Calculations on the reaction MoH2Cp2* → MoHCp2* + H* on Mo(110) precovered with 4.6 H per nm² (cell cross-section 1.75 nm^2) with harmonic transition-state theory on RPBE//rev-vdW-DF2 (remark: an adsorbate's ring lies on the surface, and has nearly left its metal; may be too fast, as any rise to the separated fragments isn't counted) yield a log10 of the forward rate constant in s⁻¹ at 200 °C of 11.8, a log10 of the forward rate constant in s⁻¹ at 300 °C of 12.0 and a log10 of the forward rate constant in s⁻¹ at 400 °C of 12.2. Calculations on the carbon interstitial in MoN (molybdenum mononitride) in Pnma (stablest configuration, C reservoir: diamond) with r²SCAN+rVV10 on rescaled r²SCAN geometries (remark: not checked against measurements; the defect's cell may have distorted, which slightly raises its energy) yield an E_sol (no ZPE) of 3.38 eV. Calculations on one impact of a neutral 5 eV H atom on bare (110) face of W (normal incidence, impact parameter 0.87 Å to a topmost W and 0.84 Å to a second W 2.1 Å below the top, T = 0 K, at maximum force on the projectile) with PBEsol on r²SCAN geometries (remark: not checked against measurements; one trajectory, not a mean; leaves out the loss to the electrons, which may be larger) yield a potential energy relative to the slab at rest and the projectile at infinity of 1.25 eV. With DFT (LDA), we obtain for rutile TiO2 with 1 Ga for Ti and 1 V for Ti in 16 formula units (lowest arrangement found, stress-free, space group Cm, the ideal rutile cell's axes a ≤ b) (remark: not checked against measurements; the cell is polar, so this may be a frozen ferroelectric's response; undoped rutile TiO2 comes out much too soft; includes local shifts around the defects) a polarization P from ionic displacements and formal charges of 7.6 μC/cm². With r²SCAN+rVV10, we obtain for a neutral Si atom on In's site in clean InN(0001)-(2×2) with In adatoms (periodic surface cell, 1.30 nm²) (remark: the polar slab has an unscreened field) a Bader charge of the Si atom (in an adatom's place) of -0.11 e, a Bader charge of the Si atom (in the top atomic layer (a site that bears an adatom)) of 2.51 e, a Bader charge of the Si atom (in the top atomic layer (a threefold site)) of 2.95 e, a Bader charge of the Si atom in the third atomic layer of 3.10 e and a Bader charge of Si in layer 5 of 3.10 e. Calculations on an O atom (bonded to 3 In at 2.07 to 2.12 Å) in amorphous InGaO_x (In/Ga = 3/1) (non-defective cell, melt-quench realization 6) with HSE06 on r²SCAN geometries (remark: such values missed their lab check; a learned potential made the glass) yield a ¹⁷O quadrupolar coupling constant C_Q of 4.54 MHz. With DFT-PBEsol, we obtain for a silicon-on-oxygen substitution in ZnInGaO₄ (indium gallium zinc oxide) in R3m (ordered supercell, O site with 1 Zn + 3 In neighbours, charge state +4, Si relaxed off-site (interstitial–vacancy-like)) (remark: its small supercell probably lowers the symmetry) an interatomic distance between Si and the closest of the zinc atoms neighboring it or its unrelaxed position of 5.06 Å. Calculations on an O atom (neighbours Ga at 1.98 Å (which has 5 O), Zn at 2.00 Å (4 O), In at 2.10 Å (5 O), Zn at 2.13 Å (5 O)) in a-InGaZnO (In:Ga:Zn = 2:1:2) (defect-free, melt-quenched sample 6, broadened by 1 eV, energy scale aligned to the experimental peak of ZnO) with r²SCAN with a full core hole (remark: such values missed their lab check; a learned potential made the glass) yield a leading-edge position of the O K-edge XAS at σ_abs = 0.25 Mb of 531.77 eV, a normalized first moment of the O K-edge XAS spectrum over 528–548 eV of 538.66 eV, a 1st peak energy in O K-XANES (of 3 peaks) of 535.0 eV, an O K-edge XAS peak position (peak 2 of 3) of 540.3 eV and an O K-edge absorption peak energy (3rd of 3 peaks) of 546.3 eV. Calculations on Ti on Mg's site next to a vacancy of Mg in MgO in Fm-3m (charge 0, atom: O with 1 Ti at 1.89 Å and 4 Mg at 2.05 to 2.25 Å, 1.9 Å from the defect) with PBEsol ΔSCF on r²SCAN geometries (remark: such values missed their lab check) yield an O 1s core-level shift (CLS) referenced to the ideal bulk crystal of 0.29 eV. Calculations on the reaction cyclo[C(CH₂CH₃)CH₂CH₂CH₂CH₂]* → cyclo[C(CH₂CH₃)CH₂CH₂CH₂CH]* + H* on Al-terminated NiAl(100) with harmonic transition-state theory on r²SCAN+rVV10//rev-vdW-DF2 (remark: the same calculation in rev-vdW-DF2 missed its lab check on barriers) yield a log10 of the forward rate constant in s⁻¹ at 200 °C of 3.3, a log10 of the forward rate constant in s⁻¹ at 300 °C of 5.2, a log10 of the forward rate constant in s⁻¹ at 400 °C of 6.5 and a log10(k_rev/s⁻¹) at 300 °C, per site at unit coverages of -1.2. Calculations on an O vacancy near the interface of SiO2 on the polar faces of 4H-SiC (3.5 Å into the amorphous SiO2 from interface 1, the Si face, (0001), of 4H-SiC against SiO2, total charge 0, reaction: Si-Si + a free H atom → Si• + H-Si, or a bridge of H) with r²SCAN+rVV10 (remark: one path at one site in one model; the start is hardly a minimum; the reactants have a lower arrangement; not checked against measurements) yield a relative energy of the initial state, neutral site plus free H atom as reference of 0.16 eV. Calculations on the carbon interstitial in cubic indium phosphide in F4̄3m (charge-neutral, N↑ − N↓ = 2) with DFT-HSE06 (remark: rough, as an atom is too loosely held to be harmonic) yield a C–P stretching force constant for the nearest P atom of 26.1 eV/Å², a C–In stretching force constant for the nearest In atom of 9.1 eV/Å² and a k_stretch(C–In) for the 2nd closest In atom to C of 7.8 eV/Å². Calculations on the reaction Ca* + 2 F* + 2 PMe3(g) → Ca vacancy + CaF2(PMe3)2(g) at a top Ca atom (originally bonded to 7 F) on (111) surface of CaF₂ (1.52 nm^2 surface supercell) with HSE06-D3(BJ)//r²SCAN+rVV10 (remark: not checked against measurements) yield a net reaction energy per atom removed of 4.76 eV. With r²SCAN ΔSCF on r²SCAN+rVV10 geometries, we obtain for a Si atom (bonded to 4 Cl, and to 2 N of the surface) of intact adsorbed SiCl4 on Si₃N₄(101̄0) (β phase, NH₂: 4.5 nm⁻², NH: 4.5 nm⁻²) (surface concentration Γ = 0.76 nm⁻²) (remark: not checked against measurements) a Si 2p3/2 core-level shift with respect to Si bound to 4 Cl atoms in gaseous SiCl₄ of -3.32 eV, an initial-state term of ΔE_B(Si 2p3/2) relative to Si attached to 4 Cl in SiCl₄ gas of -1.97 eV and an electronic relaxation part of the silicon 2p3/2 XPS shift, referenced to Si attached to 4 Cl in SiCl₄ vapour of -1.35 eV. With PBE0-D3(BJ)//ωB97X-D3(BJ), we obtain for gaseous Re(CH3O)Cl4 (remark: the singlet is spin-contaminated, so the true gap may be twice this; strong spin-orbit coupling is left out) a singlet–triplet energy difference (singlet minus triplet) of 30.0 kJ/mol. Calculations on the etch step CHF3(g) → CHF2 (on 1 As) + F (on 1 In) (CHF3 breaking its C-F bond) on bare InAs(110) (1.57 nm² cell) with r²SCAN+rVV10 yield a scissile F–C bond length in the transition structure of 1.95 Å and a TS imaginary frequency (lower bound) of 550 cm^-1. With DFT-HSE06, we obtain for O_i near the a-HfO₂/a-InGaZnO₄ interface (a-InGaZnO₄, 6.9 Å from interface 2, neighbours 1 In + 1 O + 1 Zn at q = 0, 1 Ga + 3 Zn at q = -2) (remark: one site in one model) a total spin magnetisation in charge state 0 of 0.00 μB, a shortest interatomic distance from the O atom to a bonded neighbor, O, charge state 0 of 1.450 Å and an intrinsic atomic orbital (IAO) partial charge of O in charge state 0 of -0.54 e. With ωB97M-V//ωB97X-D3(BJ), we obtain for the gas-phase dissociative ionization e⁻ + InCl2(SMe) → InCl2 + SMe⁺ (rearranged) + 2 e⁻ (remark: not checked against measurements) a thermochemical threshold E_th(0 K) of 10.66 eV. Calculations on antisite boron on the nitrogen sublattice in BN (boron nitride) in F4̄3m (charge 0, spin 1, about Cs symmetry, nucleus: N with 4 B at 1.56 to 1.57 Å, 2.53 Å from the atom with the most spin, mean of 2 alike) with DD-PBE0 on HSE06 geometries (remark: the ground state is unsure) yield an isotropic part of the nitrogen-14 hyperfine tensor of 4.84 MHz, a dipolar hyperfine coupling T of ¹⁴N (A∥ = A_iso + 2T) of 1.49 MHz, an e²Qq/h (¹⁴N) of -0.19 MHz and a Voronoi atomic spin population ρ of 0.048 electrons. Calculations on an extra Sn atom in hydrogenated amorphous silicon, with 10% H (charge +2, Fermi level at mid-gap, mean over cells' lowest sites) with DFT-r2SCAN (remark: not checked against measurements; a learned potential made the glass; the glass settled further in some cells) yield a dissolution energy relative to bulk Sn of 1.01 eV and an E_sol vs. isolated Sn atom of -2.12 eV. With PBEsol on HSE06 geometries, we obtain for a niobium-on-zirconium substitution complexed with a fluorine-on-oxygen substitution in baddeleyite (zirconia) (charge +1, spin 1/2, on the O site with 3 Zr at a mean 2.09 Å, about C1 symmetry, nucleus: Zr with 7 O at 2.05 to 2.29 Å, 3.37 Å from the atom with the most spin) (remark: hardly checked against measurements for such a metal; the isotropic part is numerically unsure by about 3 MHz; the isotropic part lacks core polarization) an a_iso(⁹¹Zr) of -8.65 MHz. Calculations on a Zn atom (bonded to 6 O; 3.74 Å from the defect) at an O vacancy with one H 2.3 Å away (charge -1; as H on metal; the missing O was bonded to 1 In and 3 Zn; the metals nearest to the vacant site are In at 1.9 Å, Zn at 2.0 Å, Zn at 2.2 Å, Zn at 2.2 Å and In at 3.0 Å) in amorphous InZnO_x (In/Zn = 1/1) with LAK on r²SCAN geometries (remark: such values missed their lab check; a learned potential made the glass; it may ionize in a larger cell; metals trap two of the electrons, and in HSE06 such forms are almost never as stable as charge +1) yield a C_Q(⁶⁷Zn) of 11.0 MHz. With LAK + Landauer transport, we obtain for Ag at the (21-31) twin boundary in hcp Ru (substituting for Ru, 3.21 solute atoms per nm²) (remark: the same calculation in r2SCAN missed its lab check on pure metals' clean boundaries; may not be converged) an added area-specific resistance vs. the undoped boundary of 0.088 fΩ m², an AR of 0.866 fΩ m², a mean electron reflectance of 56.8 % and an area-normalized Landauer conductance of 0.6558 ×10¹⁵ S/m². Calculations on a freestanding (001)-oriented monoclinic ZrO₂ (P21/c) thin film with a thickness of 6 cation layers (2×1 supercell, non-passivated, 1 Be_Zr and 1 V_O in each 54 Å² cell, dopants placed in the interior (middle) layers) with r²SCAN+rVV10 (remark: not checked against measurements; the doped film is only metastable) yield an average ECN of Be of 3.0, an average bond length d_avg at the Be site of 1.570 Å, a mean QTAIM charge of Be of 1.73 e, a min. V_O–Be spacing of 2.81 Å and a mean change of the bond vectors well away from the dopants of 0.13 Å. With binary-encounter-Bethe (BEB) theory on Hartree-Fock orbitals with an ωB97M-V threshold, we obtain for gaseous CuClBr (name: bromochlorocopper) (remark: not checked against measurements) a Maxwellian electron-impact ionization rate coefficient at T_e = 2 eV of 2.1e-16 m³/s and a Maxwellian electron-impact ionization rate coefficient at T_e = 3 eV of 2e-15 m³/s. With optB88-vdW//rev-vdW-DF2, we obtain for the reaction Ir(EtCp)(chd)* → Ir(cyclo[CH2CHCHCHCHCH])(EtCp)* + H* on Ir(211) precovered with 7.7 CO per nm² (1.82 nm² cell, chd: 1,3-cyclohexadiene) (remark: the same calculation in rev-vdW-DF2 missed its lab check on clean surfaces' barriers) an E_a,app (from the gas-phase reactant) of -1.76 eV. With PBEsol on r²SCAN geometries, we obtain for an extra In atom in amorphous La2Si2O7 (charge +3, Fermi level at mid-gap, mean over cells' lowest sites) (remark: not checked against measurements; a learned potential made the glass) a dissolution energy relative to bulk In of 1.22 eV and an E_sol vs. isolated In atom of -1.51 eV. Calculations on one NH3 molecule in As₂Se₃ in the amorphous state with PBE0-D3(BJ) on r²SCAN+rVV10 geometries (remark: not checked against measurements; a learned potential made the glass; in some cells counted from a lower form of the glass) yield an E(host + gas) − E(host) − E(free gas) at the most stable site (median of 5 cells) of -0.64 eV. With RPBE ΔSCF on r²SCAN+rVV10 geometries, we obtain for an F atom (bonded to Ti of the surface; one of 2 alike) of reacted XeF2 (split into Xe (with no bond to the surface) and 2 × F (on Ti)) on fully NH-covered TiN(111), with NH on the N sites that continue the bulk lattice (surface concentration Γ = 1.08 nm⁻²) (remark: its lab check passed, but had no case like this; an idealized termination; other products may be lower) a F 1s BE (vs. E_F, one-point calibration to experiment) of 683.80 eV. Calculations on an O atom (bonded to 3 Ga and 1 Zn at 1.89 to 2.27 Å) in amorphous GaZnO_x (Ga/Zn = 5/1) (non-defective cell, melt-quench realization 7) with DFT-r2SCAN (remark: such values missed their lab check; a learned potential made the glass) yield a ¹⁷O quadrupolar coupling constant C_Q of 4.26 MHz and an EFG asymmetry parameter η of 0.46. With DD-r²SCAN, we obtain for a vacancy of Al in zinc-blende AlAs in F-43m (net spin 2 μB at charge +1 and 3 μB at charge 0, in a metastable form at charge +1) (remark: the same atoms are lower as another defect; may be a broken-symmetry spin state; the spin is unsure) an ε(0/1+) − E_v of 0.16 eV and an E_c − ε(0/1+) of 2.18 eV. Calculations on a Ti atom (in I3Ti; bonded to 3 I, and to 4 Si and 3 Co of the surface) of reacted TiI4 (split into I3Ti (on Co and Si) and I (on Co and Si)) on clean Si-Co-Si trilayer-terminated CoSi₂(111) (surface concentration Γ = 0.91 nm⁻²) with r²SCAN on r²SCAN+rVV10 geometries (remark: other products may be lower) yield a Bader effective charge of titanium in the ground state of 1.44 e, a net Bader charge of the core-ionized titanium atom, core-hole charge included of 1.05 e and a Bader electrons gained by the adsorbate upon core-hole creation (overestimates the charge transfer) of 1.28.